With DFT-HSE06, we obtain for a Fe–Zn defect pair (Fe_{Ga}–Zn_{Ga}) in β-Ga₂O₃ (charge +2, spin 3, on the Ga site with 4 O at a mean 1.84 Å and the Ga site with 6 O at a mean 2.00 Å, about C1 symmetry, nucleus: Ga with 4 O at 1.82 to 1.87 Å, 6.59 Å from the atom with the most spin) (remark: the ground state is unsure; the isotropic part lacks core polarization) a principal ⁶⁹Ga hyperfine value (smallest in size) of -10.5 MHz, a principal ⁶⁹Ga hyperfine value (middle in size) of -11.0 MHz and a principal ⁶⁹Ga hyperfine value (largest in size) of -11.1 MHz.